First-principles data

With MS0, we obtain for the B_Sn defect in 1T-SnSe2 (1/9 substitution) (remark: doubtful: it includes the strain energy of another functional's geometry) an energy of substitution of 2.16 eV.